Calculated properties

Compound & Case & Functional & Remark & Result \\
\hline
amorphous In-Zn mixed oxide with a molar In-to-Zn ratio of 5:1 & In atom (bonded to 5 O; to 4 O without the defect; 3.12 Å from the defect) at interstitial H (charge -1; as H on metal; nearest metals Zn at 1.7 Å, In at 2.2 Å, In at 2.4 Å, Zn at 3.1 Å and In at 3.1 Å) & DFT (r2SCAN) & such values missed their lab check, which had only other elements; a learned potential made the glass; usually not the lowest form at this charge; includes a lasting rearrangement of the glass & quadrupole coupling constant C_Q of ¹¹⁵In -55 MHz; EFG asymmetry parameter η 0.85 \\
amorphous multicomponent oxide with In, Ga and Zn cations in a mole ratio of 2:3:1 & In atom (bonded to 5 O; to 6 O without the defect; 2.26 Å from the defect) at an O vacancy (charge +2; the missing O was bonded to 2 In, 1 Ga and 1 Zn; nearest metals In at 2.3 Å, Zn at 2.3 Å, In at 2.9 Å, Ga at 2.9 Å and Ga at 3.4 Å) & LAK on r2SCAN geometries & such values missed their lab check, which had only other elements; a learned potential made the glass & quadrupole coupling constant C_Q of ¹¹⁵In -194 MHz \\
amorphous In-Ga mixed oxide with a molar In-to-Ga ratio of 2:1 & In atom (bonded to 6 O at 2.01 to 2.32 Å), quenched, defect-free, sample ID 6 & HSE06 on r2SCAN geometries & such values missed their lab check, which had only other elements; a learned potential made the glass & quadrupole coupling constant C_Q of ¹¹⁵In -388 MHz \\